Calculated properties

Formula; Case; Theory; Remark; Initial-state Zn 1s binding-energy shift (relative to its element's mean in the defect-free film) [eV]; Initial-state Zn 1s binding-energy shift (relative to the same atom without the defect) [eV]
non-crystalline In–Ga–Zn oxide with [In]:[Ga]:[Zn] = 3:2:1; "Zn atom (bonded to 5 O; to 4 O without the defect; 2.33 Å from the defect) at an O vacancy holding one H (charge +1; as H on metal; the missing O was bonded to 1 In, 1 Ga and 1 Zn; nearest metals Ga at 1.8 Å, In at 2.1 Å, Zn at 2.3 Å, Ga at 3.1 Å and In at 3.7 Å)"; r²SCAN; "not checked against measurements; a learned potential made the glass; without the cell's charged background, about 0.2 eV higher per unit of positive charge; with the core hole its sign may differ"; 0.49; 0.19